Compound; Space group; Case; Functional; Remark; Isotropic ¹¹B hyperfine coupling a [MHz]; Axial ¹¹B hyperfine coupling b (A∥ = a + 2b) [MHz]
cubic BN; F-43m; carbon incorporated on the nitrogen sublattice adjacent to carbon incorporated on the nitrogen sublattice, charge +1, spin 1/2, about C2v symmetry, nucleus: B with 3 N at 1.56 to 1.57 Å and 1 C at 1.57 Å, 1.57 Å from the atom with the most spin, mean of 4 alike; r2SCAN on HSE06 geometries; in a test radical the isotropic part was over 25% off the all-electron value; -7.90; 0.95